r2SCAN+rVV10 gives C21H19N3O4 (space group P1, triclinic) a B0 of 13 GPa. r2SCAN meta-GGA gives Ca3Au7Sn2Ge2 (space group Imm2, orthorhombic) a B0 of 82 GPa. r2SCAN meta-GGA predicts that Tb2Cr2C3 (space group C2/m, monoclinic) has a B0 of 155 GPa. r2SCAN meta-GGA predicts that rhombohedral K2LiAlF6 (space group R-3m) has a B0 of 52 GPa.